Simulation summary

HSE06 run on 3C-silicon carbide, Si vacancy adjacent to a N substitutional on C (VSi–NC), 3C polytype, q = 0, S = 3/2, near-C3v symmetry (remark: a state with opposed spins is lower; not HSE06's ground state) finished: net spin on all the C atoms = 2.79 electrons, net spin on all the N atoms = 0.06 electrons, net spin on all the Si atoms = 0.15 electrons
r2SCAN on HSE06 geometries run on alpha-quartz SiO2 (P3221), C on Si's site next to P on Si's site, charge 0, spin 1/2, about C1 symmetry (remark: this charge is never the stable one) finished: net spin on all the C atoms = 0.66 electrons, net spin on all the O atoms = 0.31 electrons, net spin on all the P atoms = 0.00 electrons, net spin on all the Si atoms = 0.03 electrons